| Crystal | Space group | System | Method | Result |
|---|---|---|---|---|
| InCoMn2N | P4/mmm | -1% biaxial strain in the (001) plane | PET-OMat-S (machine-learned potential) | energy relative to the unstrained cell 1.756 meV/atom; mean in-plane stress, positive in tension -2.644 GPa |
| Pb4Mg3S7 | R-3m | +1.5% shear strain between [1-100] and [0001] | PET-MAD-S 1.6 (machine-learned potential) | energy relative to the unstrained cell 0.759 meV/atom; shear stress 0.698 GPa |
| Sr3BaSeTe3 | Amm2 | +1% biaxial strain in the (010) plane | PET-OMAD-S (machine-learned potential) | energy relative to the unstrained cell 1.937 meV/atom; mean in-plane stress, positive in tension 0.855 GPa |
| AlYCl6 | C2 | +1% biaxial strain in the (001) plane | r2SCAN+D3(BJ) | energy relative to the unstrained cell 0.717 meV/atom; mean in-plane stress, positive in tension 0.628 GPa |